DFT results

| compound | space group | functional | remark | result | measured |
|---|---|---|---|---|---|
| RaBa$_3$Cu$_2$Si$_2$(001) | No. 59 | r2SCAN | - | work function 2.28 eV | - |
| HfO2: polar orthorhombic HfO2 with 2 La and 2 H added, and 2 Hf and 1 O removed, in charge state −2, structure aad345 | - | Our DFT code (PBEsol) | - | ΔE vs. initial structure -0.68 eV | - |
| HfGeS4 | P2/m | r2SCAN+rVV10 | - | volumetric mass density 4.58 g cm⁻³; decomposition energy (negative if stable) 27 meV per atom; E$_{coh}$ per atom 4.92 eV per atom | - |
| SiGe:Al (5% Ge, N_Al = 10^16.1 cm⁻³, T$_{growth}$ = 700 °C) | - | VASP (PBEsol) | - | log10 hole carrier concentration (cm-3) 16.42; supersaturation (μ − μ$_{sat}$) -0.541 eV | - |
| +1% strained Ir(111) with a surface layer of Pt and a subsurface layer of Co | - | Our DFT code (PBE) | - | d-band center -2.52 eV; minimum exchange energy with the second layer 0.86 eV; height of OH above the scaling line 0.34 eV; oxygen reduction reaction (ORR) overpotential 0.417 V; η$_{HER}$ 0.05 V | - |
| hydrogen in rhodium with 10 ppm added iridium under an applied −1.5 GPa at 175 °C | - | PBE with harmonic solubility and trapping | positive pressure is hydrostatic tension | log10 K$_S$,eff (K$_S$,eff in mol m⁻³ Pa^−½) -3.12 | - |
| K2LiYH6 | Fm-3m | r2SCAN | - | net spin moment 0.00 μ_B/atom | - |
| TbCo2Ge2 | I4/mmm | r2SCAN | - | E$_f$ -0.57 eV per atom | - |
| orthorhombic sodium tantalum oxide | No. 62 | r2SCAN | - | volumetric mass density 7.15 g cm⁻³; decomposition energy (negative if stable) -56 meV per atom; E$_{coh}$ per atom 6.41 eV per atom | density = 7.127 g/cm³ (single crystal) |
| Si: the Si(001) surface with 2 Ge, 1 Si and 2 H added, structure a2da1b | - | Our DFT code (PBEsol) | - | ΔE vs. initial structure 0.57 eV | - |
| P-doped Ge (30 nm, 3×10²⁰ cm⁻³) on Al-doped Ge (1×10¹⁷ cm⁻³) annealed for 10 s at 800 °C | - | VASP (LDA) | - | surface active concentration C$_{act}$ 7.38 10¹⁹ cm⁻³ | - |
| AcPdGe | No. 187 | r2SCAN | - | E$_f$ -0.97 eV per atom | - |